Calculated properties

Y3Rh2PtSn3 (P-62m)
functional: r2SCAN
atomic volume: 21.2 Å^3/atom

Sr10Si6F (No. 121)
functional: r2SCAN
mean Bader atomic volume of strontium: 22.3 Å^3
mean Bader atomic volume of silicon: 45.4 Å^3
mean Bader atomic volume of fluorine: 15.9 Å^3

Hf2Ni2Rh4C (hafnium nickel rhodium carbide) (No. 139)
functional: HSE06
calculated band gap: 0.00 eV

Ni2IrSi (nickel iridium silicide) (No. 69)
functional: r2SCAN
maximum ρλ over the transport axes: 19.0 ×10⁻¹⁶ Ω m²
degree of spin polarization of the current: 41 %

Cs4Y3NpSe8 (R-3m)
functional: r²SCAN+rVV10
basal-plane hole effective mass: 1.8 mₑ
hole effective mass along the c axis: 6.2 mₑ

intermetallic CaRh6Bi4 (No. 187)
functional: r2SCAN
remark: metallic, and in good metals electrons carry most of the heat
bulk modulus divided by modulus of rigidity: 4.28
P-wave velocity VP: 3.91 km/s
shear wave velocity: 1.65 km/s
mean sound velocity vm: 1.87 km/s
characteristic Debye temperature Θ: 206 K
minimal lattice thermal conductivity (k_min): 0.55 W/(m K)

CmTe2O5Br (No. 139)
functional: r²SCAN+rVV10 shifted to the HSE06 gap
direct-transition absorption onset at α = 1 × 10⁴ cm⁻¹: 3.68 eV
calculated onset energy in excess of the band gap Eg: 0.07 eV
direct-transition absorption onset at α = 10 × 10⁴ cm⁻¹: 4.03 eV
direct optical absorption coefficient α at λ = 589 nm: 0.00 per μm
ideal solar cell efficiency for a 0.5 μm thick absorber with direct absorption only: 0.6 %

Mg5Rh4Ga2 (P-1)
functional: r2SCAN
real part of the dielectric constant at a wavelength of 633 nm: -1.9
imaginary part of the dielectric function at 633 nm: 18